According to transition-state theory on HSE06-D3(BJ)//r²SCAN+rVV10, the reaction OH* + aniline → NHPh* + H2O on α-cristobalite SiO₂(101) slab terminated by single silanols at a coverage of 4.9 nm⁻² (1.63 nm² supercell, gas pressure 10 Pa) (remark: not checked against measurements) has a Arrhenius activation energy of desorption of the gaseous product (250 °C) of 0.48 eV and a log10 of the rate constant of desorption of the gaseous product in s⁻¹ (250 °C) of 11.5. At the transition-state theory on optB88-vdW//r²SCAN+rVV10 level, the reaction C5H7O2* + H2 → Hacac + H* at a full inhibitor layer of acetylacetone (enol) (bound by Hacac + NH2* → C5H7O2* + NH3; 3.4 per nm²) on amorphous Si₃N₄ surface with 4.3 NH₂ nm⁻² and 4.3 NH nm⁻² (1.16 nm² supercell, gas pressure 10 Pa) (remark: r2SCAN+rVV10 missed its lab check on layers' densities and losses; its edge-sharing tetrahedra may be unusually reactive; one patch of a glass that a learned potential made; the slab has a lower form) shows a Arrhenius activation energy of desorption of the gaseous product (250 °C) of 0.73 eV and a log10 of the rate constant of desorption of the gaseous product in s⁻¹ (250 °C) of 10.1.